DFT results

| Compound | Space group | System | Theory | Result | experiment |
|---|---|---|---|---|---|
| K2TaSbO6 | P4/mmm, no. 123 | - | SevenNet-l3i5 (machine-learned potential) | mean atomic volume 13 Å³ per atom | - |
| NaH | Fm-3m | - | PET-OMat-S (machine-learned potential) | enthalpy of formation -0.2 eV/atom | formation enthalpy -56 kJ/mol (298 K, calorimetry) |
| SrAl4 intermetallic | I4/mmm, no. 139 | +1.5% biaxial strain in the (110) plane | PET-MAD-S 1.6 (machine-learned potential) | strain energy E_s 3.372 meV atom⁻¹; half-trace of the in-plane stress tensor (compression negative) 1.620 GPa | - |
| Si2GeO6 | C2, no. 5 | +1.6% biaxial strain in the (001) plane | DFT (PBEsol) | m_e* 0.53 m_e | - |
| magnesium scandium silicide MgSc2Si2 | P4mm, no. 99 | - | PET-OMAD-S+D3(BJ) (machine-learned potential) | enthalpy of formation 0.0 eV/atom | - |
| Ta2Nb3P5 | P-6m2 | - | PET-OMat-S (machine-learned potential) | enthalpy of formation -1.0 eV/atom | - |
| ordered Ba0.5Ca0.5TiO3 | Pmm2, no. 25 | - | SevenNet-l3i5 (machine-learned potential) | mean atomic volume 13 Å³ per atom | - |
| strontium magnesium manganese fluoride Sr2MgMn2F10 | C2/m, no. 12 | - | PBE+U | magnetic moment 0.0 μB/atom | - |